Computed values

crystal  symmetry  theory  theoretical density [g/cm^3]  mean nearest-neighbor separation [angstrom]  a [angstrom]  lattice parameter c [angstrom]  avg. NN distance at the Bi site (4 neighbors) [angstrom]
Ga₂Al₃PBi₄  R3m  DFT (r2SCAN)  6.108  2.630  4.369  53.65  2.715